compound, space group, method, result, measured
tetragonal silver indium selenide, -, "an optimally tuned hybrid (PBE-based, with a spin-orbit correction)", calculated lowest direct band gap minus fundamental band gap from the optimally tuned hybrid 0.00 eV, -
Cu3AsTe4, No. 121, DFT-r2SCAN, enthalpy of formation -0.07 eV per atom, -
(As2H4)(H2S)6(As4S4)4, No. 1, DFT-HSE06, calculated energy gap 2.57 eV, -
ordered Hg0.0625Cd0.9375GeN2, No. 1, r2SCANh, calculated band gap with SOC 2.04 eV; theoretical density 6.96 g/cc; decomposition energy (negative if stable) 24 meV atom⁻¹, -
Sc4HfN5, No. 71, DFT-r2SCAN, average volume per atom 11.4 A^3/atom, -
4H-Ag, P63/mmc, r2SCAN+rVV10, bulk modulus B 113 GPa, Ag (Fm-3m): bulk modulus = 104 GPa (300 K)
LaAuO2, No. 166, DFT-r2SCAN, enthalpy of formation -2.38 eV per atom, -
NaGdZn6V16O48, P1, DFT-r2SCAN, average volume per atom 11.3 A^3/atom, -